DFT results

- Ta2Nb2Mn (I4/mmm, No. 139), (001) surface, 8.1-Å-thick slab: r²SCAN mean distance to the closest neighbouring atom 2.742 Å, film thickness measured between the outermost atomic centers 6.380 Å, smallest interatomic separation 2.694 Å
- YRuO3 (Pnma), (001) surface, 10.2 Å film: HSE06 (remark: doubtful: a missing or small moment may come from starting with too little spin, or none) E_vac − E_CBM 3.86 eV
- BaPbSrCaTe4 (P2/m, No. 10): HSE06 formation energy per atom -1.53 eV atom⁻¹
- Cd3ZnS2Te2 (P3m1, No. 156), (11-20) surface, 10.7-Å-thick slab: HSE06 computed minimum vertical band gap 2.144 eV
- MgZn6Te7 (R3m, No. 160), point defect Te_Zn[0] (site 6 of 6), 42-atom supercell, elemental reference states: PBEsol defect formation enthalpy ΔHf 2.52 eV
- Sc4Zn3Al (R-3m, No. 166): r²SCAN a 4.728 Å, c lattice constant 23.18 Å
- Ca6GeO8 (Fm-3m, No. 225): TASK computed largest Eg near the Fermi energy 4.729 eV, computed energy of the lowest unoccupied state relative to the highest occupied state 4.729 eV
- CeMnNi4 (F-43m, No. 216), point defect Ba_Ce, 1/4 substitution: r²SCAN density of states within about 0.4 eV of the Fermi energy 0.783 states/eV per atom, spin polarization near EF -48.80 %, net μ_spin per cell 21.34 μ_B, largest local magnetic moment (spin contribution) 4.082 μ_B
- GaAl2N3 (C2/m): r²SCAN a 12.63 Å, b lattice parameter 2.900 Å, c lattice constant 5.805 Å
- Ta5WAu2 (P-4m2): HSE06 density of states within about 0.4 eV of the Fermi energy 0.897 states/eV per atom
- Ba2F5 (Ibam, No. 72): mBEEF density of states within about 0.4 eV of the Fermi energy 1.039 states/eV per atom
- CoGa2Al6 (P-62m, No. 189), (10-10) surface, 17.8-Å-thick slab: OFR2 work function 4.26 eV